near-interface V_O–H complex for HfO2/SiO2 on Si(001) in model 2, a-SiO2 region, 0.8 Å from interface 1 (top face of Si(001) facing SiO2) by r2SCAN (remark: one site in one model; the passivant doesn't stay bonded at the defect; its depth differs with its charge; not checked against measurements) => H binding energy (positive if bound) relative to interstitial H 2.7 Å into amorphous SiO2, Fermi level at mid-gap of Si -0.95 eV, Eb (>0 bound) vs. interstitial H at 2.7 Å in a-SiO2, EF = E_CBM(Si) -0.95 eV